Simulation summary

PBEsol run on Li2GaAlSe4 (I-42m) (remark: without LO-TO splitting) finished: top optical phonon = 398 cm⁻¹